First-principles data

Q: What does DFT (r2SCAN) give for an O atom (bonded to 1 In, 1 Ga and 2 Zn; 2.64 Å from the defect) at an O vacancy holding one H (charge -1; as H on metal; the missing O was bonded to 2 In and 1 Zn; nearest metals Zn at 1.4 Å, Ga at 1.5 Å, In at 2.4 Å, Zn at 2.9 Å and Zn at 3.5 Å) in amorphous InGaZnO4 (cooled at 3 K/ps) (remark: not checked against measurements; a learned potential made the glass; metals trap two of the electrons, and in HSE06 such forms are almost never as stable as charge +1; without the cell's charged background, about 0.2 eV higher per unit of positive charge; with the core hole its sign may differ)?
A: The initial-state O 1s core-level binding energy shift relative to the O average in the defect-free film is 0.26 eV and the initial-state chemical shift of the O 1s XPS binding energy from the same atom's defect-free value is 0.08 eV.

Task: estimate the r2SCAN+rVV10 result for a polar Pca2_1 Hf0.5Zr0.5O2(001) slab between the (110) faces of two tungsten electrodes shorted together (8 cation planes thick, ordered alloy, bcc W strained to fit the film, abrupt single-domain model, polarization counted from cubic fluorite, with 1/2 O removed and 1/2 N added for each outermost cation at its top interface, polarized away from the top interface) (remark: the same calculation in HSE06 missed its lab check).
Answer: electron barrier height for polarization directed away from the interface 1.67 eV, electron barrier Φe at the interface with positive bound polarization charge 1.91 eV, hole Schottky barrier height with polarization pointing away from the interface 2.95 eV and φBp at the interface where P points from the film into the electrode 2.71 eV